- La2Ru2Sn2N [C2/m]: r²SCAN principal component of the electric field gradient at the lanthanum site 8.91 ×10²¹ V/m², EFG asymmetry parameter η at the La site 0.20, abs(CQ) for La 44.4 MHz, maximum lanthanum nuclear quadrupole resonance (NQR) frequency 9.47 MHz, principal component of the electric field gradient at the ruthenium site 1.99 ×10²¹ V/m², EFG asymmetry parameter η at the Ru site 0.21
- CsAc(SO4)2 [P21/m]: r²SCAN principal component of the electric field gradient at the cesium site -4.18 ×10²¹ V/m², EFG asymmetry parameter η at the Cs site 0.13, abs(CQ) for Cs 0.347 MHz, maximum cesium nuclear quadrupole resonance (NQR) frequency 0.074 MHz, principal component of the electric field gradient at the actinium site -22.8 ×10²¹ V/m², EFG asymmetry parameter η at the Ac site 0.75